In2Ga2P2SbAs (space group P2, #3)
functional: vdW-DF3-opt2
excess enthalpy over a mechanical mixture of P2221 InGaPAs and P2221 InGaPSb: 8.539 meV atom⁻¹